1. gas-phase dissociative electron attachment e⁻ + Ir(C5Me5)(C2H4) → Ir(C2H4) + C5Me5⁻: r2SCAN-D4//ωB97X-D3(BJ) (remark: not checked against measurements) thermochemical threshold at 0 K 2.83 eV
2. gas-phase dissociative ionization e⁻ + InMe2(NEtMe) → InMe(NEtMe) + CH3⁺ + 2 e⁻: B2GP-PLYP-D3(BJ)//ωB97X-D3(BJ) (remark: not checked against measurements) thermochemical threshold at 0 K 12.41 eV